Computed values

Q: What does harmonic transition-state theory on RPBE//rev-vdW-DF2 give for the bond scission of adsorbed CHCHC(O)CHC that gives CCHC(O)CHC* and H* on ruthenium (0001)?
A: The log10 of the forward rate coefficient in s⁻¹ at 200 °C is 11.1, the log10 of the forward rate coefficient in s⁻¹ at 300 °C is 11.5, the log10 of the forward rate coefficient in s⁻¹ at 400 °C is 11.8 and the log10 of the reverse rate coefficient in s⁻¹ per surface site at 300 °C, for unit coverages of the reacting species is 8.4.

Task: estimate the harmonic transition-state theory on optB88-vdW//rev-vdW-DF2 result for the reaction AlO* → Al* + O* on Mo(321) (remark: the same calculation in rev-vdW-DF2 missed its lab check on barriers).
Answer: log10 of the forward rate coefficient in s⁻¹ at 200 °C 4.5, log10 of the forward rate coefficient in s⁻¹ at 300 °C 5.9, log10 of the forward rate coefficient in s⁻¹ at 400 °C 7.0 and log10 of the reverse rate coefficient in s⁻¹ per surface site at 300 °C, for unit coverages of the reacting species 7.5